First-principles data

| formula | space group | case | method | remark | result | experimental value |
|---|---|---|---|---|---|---|
| chalcopyrite CuGaSe2 | I-42d | Zr at the Cu position, substituted fraction x = 1/8 | r2SCAN | doubtful: the moment doesn't fit the electron count, so bands are partly filled on this k-mesh | theoretical widest gap near the Fermi level 0.341 eV; theoretical gap between filled and empty levels 0.000 eV | undoped CuGaSe2 (chalcopyrite, I-42d): band gap = 1.67 eV |
| monoclinic HgZnSeTe | Pm | neutral missing Te atom (next to 3 Hg and 1 Zn), 24-atom cell, chemical potentials of the pure elements | r2SCAN | - | formation energy 1.4 eV | - |
| AgAuSn2 | Pnnm | - | SevenNet-l3i5 (machine-learned potential) | - | energy of mixing from AuSn and AgSn in the P63/mmc structure -10.12 meV/atom | - |
| tetragonal NbPd6Zn | P4/mmm | neutral missing Pd atom (next to 4 Nb and 8 Pd), calculated in a cell of 32 atoms | PBEsol | - | density of states within about 0.4 eV of the Fermi level 0.520 states/eV per atom | - |
| tetragonal EuGa4 | I4/mmm | - | PBEsol | doubtful | density of states within about 0.4 eV of the Fermi level 0.794 states/eV per atom | - |
| monoclinic BaCaCuO3 | C2/m | (100) surface plane, thickness t = 12.4 Å | PBEsol | doubtful | work function 2.1 eV | - |
| monoclinic BaCaMg | C2/m | Na at the Ca position, substituted fraction x = 1/12 | r2SCAN | - | density of states within about 0.4 eV of the Fermi level 1.134 states/eV per atom | - |
| rhombohedral CoCuSn4 | R-3m | (11-20) surface plane, thickness t = 4.4 Å | PBEsol+DMFT | - | largest lasting moment of a d shell in the paramagnet 0.416 μB; largest instantaneous moment of a d shell 1.415 μB; mass enhancement of the quasiparticles 1.376 | - |